| Formula | System | Method | Remark | Result |
|---|---|---|---|---|
| an N vacancy with added O near the interface of Si3N4 on the polar faces of Al0.25Ga0.75N | 1.4 Å into the amorphous Si3N4 from interface 2, the N face, (000-1), of Al0.25Ga0.75N against Si3N4 | DFT (r2SCAN) | one site in one model; one charge is only metastable; the same calculation in HSE06 missed its lab check | defect transition level (+1/0) above EV of Al0.25Ga0.75N 3.22 eV |
| Al vacancy near the SiO2/Al0.25Ga0.75N interface, polar faces of Al0.25Ga0.75N | depth 5.9 Å into Al0.25Ga0.75N from interface 1 (metal-face Al0.25Ga0.75N(0001)/SiO2 interface), bonded to 4 N | hybrid DFT (HSE06) | one site in one model; a metastable level; the defect moves or rebonds away from this site; not converged with the cell's size; a broken-symmetry spin state; this method missed its lab check | defect transition level (+2/+1) above EV of Al0.25Ga0.75N 1.23 eV; depth of the (+2/+1) level below the Al0.25Ga0.75N conduction band minimum 2.49 eV; E(+2/+1) − EV, with EV of amorphous SiO2 2.12 eV; Ec − E(+2/+1), amorphous SiO2 5.35 eV |
| an N vacancy with added F near the interface of Al2O3 on Al0.25Ga0.75N(0001) | 1.5 Å into the Al0.25Ga0.75N from interface 1, the Ga face, (0001), of Al0.25Ga0.75N against Al2O3 | HISS | one site in one model; the same calculation in HSE06 missed its lab check | defect transition level (+2/0) above EV of Al0.25Ga0.75N 2.97 eV |